Ba2TiTaO6 (Fm-3m) by TASK → D(E) averaged from about 0.2 eV below to about 0.2 eV above E_F 0.240 states/eV per atom
V2Co3Ni (Cmmm), at 2.5 GPa by r2SCAN+rVV10 → D(E) averaged from about 0.2 eV below to about 0.2 eV above E_F 1.101 states/eV per atom
sodium ozonide (P2_1), +0.5% uniaxial strain along [001] by DFT (LDA) → D(E) averaged from about 0.2 eV below to about 0.2 eV above E_F 1.132 states/eV per atom
TiNb2 (Cmcm) by DFT-PBEsol → D(E) averaged from about 0.2 eV below to about 0.2 eV above E_F 1.532 states/eV per atom